First-principles data

- Sn3S2Se4 [C2/m], C2/m order with 33% unlike pairs: r2SCAN+rVV10 (remark: doubtful: it includes the strain energy of another functional's geometry) configurational energy relative to the ordered C2/m structure containing 56% unlike pairs -0.844 meV/atom
- BiSbSeTe2 [Cm]: LAK (remark: doubtful: it includes the strain energy of another functional's geometry) configurational energy relative to the ordered C2/m structure containing 56% unlike pairs 3.061 meV/atom